Formula; Symmetry; System; Method; Remark; Result
bixbyite In2O3(111) ALD starting surface with 3.4 bridging hydroxyls (OH) per nm²; -; "reaction O-InMe2* + O3 → O-InMe(CH2-OOOH)* (oxidant's insertion; following O-H* + InMe3 → O-InMe2* + CH4; the grafted In is bonded to one O and one OH of the surface), 1.78 nm² cell"; ωB97M-V//r²SCAN+rVV10; not checked against measurements; "E_ads before reaction (negative = bound) -0.84 eV; energy change on going from the separated reactants to the product -2.59 eV; reaction energy ΔE, separated reactants → product, at the most favorable site found -2.73 eV"
reaction Co(Me-amd)2(g) + 3/2 chd(g) → Co(s) + 13/2 C2H4(g) + 4 HCN(g); -; Me-amd: N,N'-dimethylacetamidinate, chd: 1,3-cyclohexadiene; rev-vdW-DF2; this method missed its lab check, putting depositions too far uphill; "reaction energy without zero-point or thermal corrections 7.68 eV; ΔG_rxn (200 °C, each gas at 1 bar) 0.91 eV; ΔG_rxn (300 °C, each gas at 1 bar) -0.34 eV; ΔG_rxn (400 °C, each gas at 1 bar) -1.59 eV"
CdTe (F-43m) with Li on 1.56% of the Cd sites (2.3×10²⁰ cm⁻³); -; periodic array of neutral dopants, at the undoped r2SCAN+rVV10 lattice, no spin-orbit coupling; LAK on r²SCAN geometries; the same calculation in HSE06 missed its lab check; "computed shift in band-gap energy when the undoped host is given as many holes, balanced by a uniform negative background charge 0.003 eV; optical bandgap increase of the undoped host with as many holes in a homogeneous neutralizing background 0.167 eV; hole optical mass in the jellium-doped pure host at equal carrier density 0.605 m_e; unscreened Drude plasma frequency of the pure host with equivalent jellium-compensated hole doping 0.717 eV"
α-cristobalite SiO2(101) with 4.9 single silanols per nm²; -; band of the bend of OH bonded to Hf and Si (one mode per cell) at the reacting site after the step O-HfI3* + H2O → O-HfI2(OH)* + HI (earlier: HfI4 binds at O-H and loses I as HI), 1.6 nm² cell; rev-vdW-DF2; "not checked against measurements; the product may have lower forms"; infrared intensity I_⊥ (per cell, field perpendicular to the surface plane) 78 km/mol
hydroxylated anatase TiO2(001) (4.7 terminal OH nm⁻²); -; reaction OH* + H2S → SH* + H2O (surface group's replacement), 1.28 nm² cell; RPBE//r²SCAN+rVV10; not checked against measurements; "E_ads before reaction (negative = bound) -0.14 eV; energy change on going from the separated reactants to the separated products 0.67 eV; reaction energy ΔE, separated reactants → separated products, at the most favorable site found 0.51 eV; reaction energy from separated reactants to adsorbed products, before desorption 0.93 eV; ΔE_des of the gaseous product -0.26 eV"
amorphous In-Ga-Zn-O (In:Ga:Zn = 4:1:1); -; "O atom (bonded to 4 In; 3.94 Å from the defect) at an O vacancy holding one H (charge +1; as H on metal; the missing O was bonded to 3 In; nearest metals In at 2.1 Å, In at 2.3 Å, In at 2.5 Å, In at 3.1 Å and In at 3.2 Å)"; HSE06 on r²SCAN geometries; "such values missed their lab check; a learned potential made the glass"; NQCC C_Q for ¹⁷O -2.26 MHz
3C-SiC; F-43m; Cr on Si's site, 3C polytype, charge 0, spin 1, about Td symmetry, nucleus: Cr with 4 C at 1.95 Å, part of the defect and with the most spin; r²SCAN on HSE06 geometries; -; integrated spin magnetization in the atom's Voronoi volume 2.069 electrons
Ge(100)-(2×1), with one H on each dimer atom; -; etch step (*Ge)2(*GeH)Ge(OCH3) + HCl(g) → (*Ge)2GeCl(OCH3) + *GeH2 (HCl breaking the Ge-Ge dimer bond), 1.28 nm² cell; rev-vdW-DF2//r²SCAN+rVV10; r2SCAN+rVV10 missed its lab check on barriers; "transition-state energy relative to the separated reactants 0.89 eV; reverse barrier 1.50 eV"
fluorinated α-Al2O3 (0001) surface with an F coverage of 10.2 nm⁻²; -; reaction Al(OiPr)3* → Al vacancy + Al(OiPr)3(g) at a top Al atom (originally bonded to 3 F and 3 O), in a rebuilt form of the surface, 1.37 nm² cell; HSE06-D3(BJ)//r²SCAN+rVV10; "not checked against measurements; the surface has many rebuilt forms, and lower ones may exist"; desorption energy of the etching product 7.29 eV
polar orthorhombic HfO2 (No. 29) with La on 12.5% of cation sites, filling adjacent cation planes perpendicular to the b axis one after another, and compensating vacancies on 3.12% of O sites; -; stress-free, Hf28La4O62 cell, uniform polarization reversal with the polar and spacer layers swapping roles; DFT (r2SCAN); "the same calculation in r2SCAN+rVV10 missed its lab check; real films switch at far lower fields"; "E_c,int from the path's maximum slope, forward direction 12.8 MV/cm; backward-switching intrinsic E_c, from the steepest gradient of the energy–polarization path 8.1 MV/cm"
alpha-quartz germania; P3121; F on the O site next to F on the O site, charge -1, spin 1/2, about C1 symmetry; r²SCAN on HSE06 geometries; this charge is never the stable one; "total fluorine spin population 0.05 electrons; total germanium spin population 0.61 electrons; total oxygen spin population 0.33 electrons"
indium gallium zinc oxide (ZnInGaO4); R3m; Fe on the Zn site, ordered model, charge +1, 5 unpaired electrons, no free-carrier scattering, 1e20 defects/cm³; HSE06 (partly with r²SCAN force constants) + T-matrix and Boltzmann transport; "the same calculation in r2SCAN missed its lab check on dopants that give free carriers; the defect's scattering is probably a little low; leaves out scattering by the defect's spin or reorientation; the real, disordered material conducts heat much less well"; lattice thermal conductivity along the c axis at room temperature 17.3 W/m·K
unsupported 6-cation-layer (001) slab cleaved from ferroelectric o-ZrO2 (Pca21); -; polar axis c, 1×2 cell, with 1 × (O²⁻ added on the positive face and O²⁻ taken off on the negative face) per 53 Å² cell; r²SCAN on r²SCAN+rVV10 geometries; "not checked against measurements; it may have no barrier to the lower form; only metastable"; "E_surf (mean of both faces) 1.8 J/m2; energy with respect to the bulk monoclinic (P21/c) phase 563.1 meV per cation; E_vac(P+ face) − E_vac(P− face) -0.55 eV"
clean (010) face of orthorhombic NiSi (Pnma, shortest axis b); -; N atom (bonded to 2 C and Si, and to Si of the surface) of intact adsorbed SiH2(NEt2)2, coverage 0.44 per nm²; r²SCAN on r²SCAN+rVV10 geometries; "the thin slab distorts; the surface is metastable, as it has a lower form"; "ground-state q_Bader(N) -1.61 e; final-state partial charge on N from Bader analysis, including the charge of the core hole -1.38 e; adsorbate's uptake of Bader electrons in response to core ionisation (overstates the charge transfer) 0.49"
clean tungsten (110) surface; -; "reaction Ti(NMe2)3* → Ti(NMe2)2* + NMe2* (further dissociation; following Ti(NMe2)4 → Ti(NMe2)3* + NMe2*; the grafted Ti is bonded to four W of the surface), 1.13 nm² cell"; RPBE//r²SCAN+rVV10; not checked against measurements; "activation energy 0.28 eV; reverse barrier 0.39 eV"
Ga3AlP4; P-43m; Sb on P's site, an ordered alloy, with the pure elements as reservoirs; rev-vdW-DF2 with HSE06 band edges; not checked against measurements; "defect formation energy E^f for a mid-gap Fermi level 1.27 eV; thermodynamically stable charge state at E_F = E_VBM + E_g/2 0.00 e"
gaseous AlMe2(iBu); -; name: isobutyldimethylaluminium; G0W0@ωB97X-D3(BJ)//ωB97X-D3(BJ); -; vertical ionization energy from occupied level 1 (counted from the HOMO, degenerate levels as one) 9.4 eV
diamond (carbon); -; interstitial C next to Ge on a lattice site, charge +1, C1 but nearly Cs symmetry; PBEsol at r²SCAN's lattice; -; d_min(C–C) at the defect 1.303 Å
otherwise clean GaN(10-10) having one indium atom in the nearest like top site not bonded to the site; -; "reaction NH3(g) + CH3* → NH2* + CH4(g) (exchange with a surface group; the molecule's H atom bonds to the surface group's C atom, and the rest of the molecule stays on the surface) at a surface Ga atom, a neighbouring N bears H, 1.32 nm² cell"; rev-vdW-DF2//r²SCAN+rVV10; not checked against measurements; "E_ads before reaction (negative = bound) -1.50 eV; energy change on going from the separated reactants to the separated products -0.91 eV; reaction energy from separated reactants to adsorbed products, before desorption -1.11 eV; ΔE_des of the gaseous product 0.20 eV"
trinickel aluminide (Ni3Al); Pm-3m; one P atom captured by the Ni monovacancy, P next to 8 Ni and 4 Al; DFT (r2SCAN); run without spin, though r2SCAN would give the crystal moments; "Bader charge on P -0.82 e; QTAIM atomic basin volume of P 14.5 Å³"
In-Zn-O in the amorphous phase (In:Zn at. ratio 1:1); -; 36 In atoms, defect-free, quenched sample 5; DFT (r2SCAN); "not checked against measurements; a learned potential made the glass"; "site-averaged In 1s binding energy shift ΔE_B neglecting final-state effects for the 16 atoms with a first coordination shell of 5 O, relative to the overall In average 0.01 eV; site-averaged In 1s binding energy shift ΔE_B neglecting final-state effects for the 19 atoms with a first coordination shell of 6 O, relative to the overall In average -0.03 eV"
reaction Ir(cod)(Cp)* → Ir(cyclo[CCH2CH2CHCHCH2CH2CH])(Cp)* + H* on Ir(211) precovered with 1.6 (Cp) per nm²; -; 1.82 nm² cell, cod: 1,5-cyclooctadiene; r²SCAN+rVV10//rev-vdW-DF2; "the same calculation in rev-vdW-DF2 missed its lab check on clean surfaces' barriers; the barrier may be far too high, as the path may not begin at the reactant's lowest pose; any barrier to entering the layer is left out"; saddle-point energy with respect to the gaseous reactant -2.78 eV
β-gallium(III) oxide; C2/m; Ag on the Ga site, charge 0, spin 1, on the Ga site with 6 O at a mean 2.00 Å, about Cs symmetry, nucleus: O with 2 Ga at 1.83 to 1.93 Å and 1 Ag at 2.11 Å, 2.11 Å from the atom with the most spin, mean of 2 alike; r²SCAN on HSE06 geometries; in a test radical the isotropic part was over 25% off the all-electron value; "a_iso(¹⁷O) -37.7 MHz; uniaxial hyperfine constant b of the oxygen-17 nucleus (A∥ = a + 2b) -18.9 MHz"
gas-phase MoOCl3 + (CH3)3CNH2 ⟶ MoO((CH3)3CNH)Cl2 + HCl; -; -; ωB97M-V//ωB97X-D3(BJ); this method missed its lab check on transition metals' reaction enthalpies; "reaction enthalpy ΔH_r (298 K) 0.5 kJ/mol; reaction free energy ΔG at 100 °C and 1 bar 14.6 kJ/mol; reaction free energy ΔG at 200 °C and 1 bar 18.6 kJ/mol; reaction free energy ΔG at 300 °C and 1 bar 22.5 kJ/mol; reaction free energy ΔG at 400 °C and 1 bar 26.3 kJ/mol"